Computed values

[r²SCAN ΔSCF on r²SCAN+rVV10 geometries] bare Cu(111), surface Cu atom (bonded to 9 Cu, and to Cl of the adsorbate; level with the adsorbate-free surface's top heavy atom; one of 6 alike) beside reacted GeCl2 (split into Ge (on Cu) and 2 × Cl (on Cu)), coverage 1.14 per nm² (remark: its lab check passed, but had no case like this; other products may be lower): Cu 2p3/2 XPS peak position on a Fermi-referenced binding-energy scale calibrated with one measured line = 932.61 eV, Cu 2p3/2 CLS relative to the substrate component = -0.19 eV, Cu 2p3/2 CLS in the initial-state approximation, relative to the substrate peak = -0.38 eV, core-hole screening contribution to the Cu 2p3/2 BE shift relative to the substrate signal = 0.19 eV